First-principles data

According to DFT-PBEsol, AgInTe2 (space group I-42d) has a Voigt–Reuss–Hill shear modulus of 14.48 GPa, a VRH Young's modulus of 39.19 GPa, a C11 of 56.16 GPa, a C12 of 38.63 GPa, a C13 of 38.62 GPa and a C33 of 56.04 GPa.